Calculated properties

Ge7PtSeTe7 (space group Cm) by PET-OMat-S (machine-learned potential) → shear modulus (Hill average) 17.56 GPa, Young's modulus (Hill average) 43.35 GPa, Poisson's ratio (Hill average) 0.235, longitudinal speed of sound in a polycrystal 2.806 km/s, transverse speed of sound in a polycrystal 1.652 km/s, elastic Debye temperature 181.6 K
AgCu2In4 (space group R-3m) by PET-OMat-S (machine-learned potential) → formation energy 0.01 eV per atom
Ni2ReRh5 (space group I4/mmm) by PET-OMat-S (machine-learned potential) → lowest optical phonon at the zone centre (negative if imaginary) 109.0 cm⁻¹
Al2Ba2O5 (space group P4/mmm), pressure: 10 GPa by r2SCAN meta-GGA → electron effective mass 0.67 electron masses
Sc3Pd4Zn2 (space group C2/m) by r2SCAN+rVV10 → density of states within about 0.2 eV of the Fermi level 0.463 states/eV per atom
CaIn2Sb (space group P4/mmm) by r2SCAN meta-GGA → formation energy -0.49 eV per atom
ordered Mg0.5Cd0.5Se (space group P-3m1) by r2SCAN meta-GGA → shear modulus (Hill average) 22.97 GPa, Young's modulus (Hill average) 61.87 GPa, elastic constant C11 104.6 GPa, elastic constant C12 52.38 GPa, elastic constant C13 39.18 GPa
Mo2W2S7Te (space group P3m1), +0.8% uniaxial strain along [11-20] by rev-vdW-DF2 → volume 18.9 Å³ per atom
AlCl6Cs2Tl (space group Fm-3m) by HSE06+BSE → binding energy of the lowest direct exciton 0.935 eV, energy of the lowest bright exciton 4.410 eV, refractive index at 589 nm with excitons 1.957
ordered CuIn0.25Ga0.25Al0.5S2 (space group Amm2), uniaxial strain ε = -1% along [100] by r2SCAN meta-GGA → theoretical band gap 1.11 eV
ordered InP0.5Sb0.5 (space group P-4m2), pressure: 6 GPa by optB88-vdW → density of states within about 0.2 eV of the Fermi level 0.377 states/eV per atom, mean Fermi velocity 9.996 10⁵ m/s
Ga2SSe2 (space group Immm) by PET-OMat-S (machine-learned potential) → lowest optical phonon at the zone centre (negative if imaginary) -134.0 cm⁻¹
CoNb4Ni3Si4 (space group Pm) by MACE-MPA-0 (machine-learned potential) → shear modulus (Hill average) 106.8 GPa, Young's modulus (Hill average) 275.1 GPa, Poisson's ratio (Hill average) 0.288, longitudinal speed of sound in a polycrystal 6.999 km/s, transverse speed of sound in a polycrystal 3.821 km/s, elastic Debye temperature 531.5 K
MgNi2Te3 (space group P6_322), under biaxial strain of -0.8% in the (0001) plane by SCAN → density of states within about 0.4 eV of the Fermi level 0.571 states/eV per atom
Co3V (space group P6_3/mmc), under biaxial strain of +3% in the (0001) plane by MS0 → theoretical band gap 0.00 eV
Sr2AgAuBi2 (space group P-4m2), +2% uniaxial strain along [100], other dimensions held by r2SCAN meta-GGA → density of states within about 0.2 eV of the Fermi level 0.058 states/eV per atom, energy relative to the unstrained cell 2.438 meV/atom, uniaxial stress, positive in tension 1.237 GPa
ordered Zr0.5Ti0.5MoSi (space group Pmn2_1) by GGA-PBEsol → density of states within about 0.4 eV of the Fermi level 0.507 states/eV per atom, shear modulus (Hill average) 105.4 GPa, Young's modulus (Hill average) 267.6 GPa, Poisson's ratio (Hill average) 0.270, longitudinal speed of sound in a polycrystal 6.998 km/s, transverse speed of sound in a polycrystal 3.930 km/s
Au2GeO3 (space group Imm2) by SOGGA → density of states within about 0.2 eV of the Fermi level 0.141 states/eV per atom
AlCoMn (space group I4mm) by PBEsol+SOC → density of states within about 0.2 eV of the Fermi level 0.995 states/eV per atom, largest spin moment on one atom 2.029 μB, largest orbital moment on one atom, in size 0.028 μB
MgS2Sn (space group I-42d) by GGA-PBEsol → lowest optical phonon at the zone centre (negative if imaginary) -52.88 cm⁻¹
magnesium indium selenide (space group P-42m) by PET-OMat-S (machine-learned potential) → formation energy -0.75 eV per atom
Cr2InMo3V6 (space group Immm), pressure: 12 GPa by DFT-LDA → theoretical band gap 0.00 eV
IrNi3Cu4 (space group Cmm2) by optB88-vdW (remark: doubtful: it includes the strain energy of another functional's geometry) → formation energy 0.06 eV per atom
Ag6AsO8P (space group R3), under biaxial strain of -4.5% in the (10-10) plane by LC-ωPBE (remark: doubtful: the cells may differ in a second way, such as a distortion that only some of them made, so their differences needn't come from the stated change) → theoretical band gap 7.07 eV
LiPtVZn (space group F-43m) by N12 → formation energy -0.33 eV per atom
C2N2O3 (space group Pnma) by rVV10 → theoretical band gap 1.92 eV
B2Ca2O7Si (space group P-42_1m), uniaxial strain ε = -2% along [100] by AM05 → theoretical band gap 5.97 eV
Ba2S5SnSr2 (space group P1), ordered P1 structure with 44% unlike-atom pairs by vdW-DF2 (remark: doubtful: it includes the strain energy of another functional's geometry) → formation energy -2.02 eV per atom
AuPd2Pt (space group P4/mmm), under biaxial strain of +1% in the (001) plane by EAM (force field) → volume 15.4 Å³ per atom
CuPd2Sn (space group P4/mmm) by HSE06 hybrid DFT → density of states within about 0.2 eV of the Fermi level 0.419 states/eV per atom
Cr2Ge2Sc (space group I4/mmm), under biaxial strain of -1% in the (001) plane by GGA-PBEsol → density of states within about 0.2 eV of the Fermi level 0.514 states/eV per atom, largest spin moment on one atom 1.808 μB, energy relative to the unstrained cell 1.925 meV/atom, mean in-plane stress, positive in tension -1.873 GPa
Al2GaLaZn (space group I4mm) by r2SCAN meta-GGA → volume 19.9 Å³ per atom